[GGA-PBE] Pb4SnSeTe3S [Imm2]: energy of formation = -0.41 eV per atom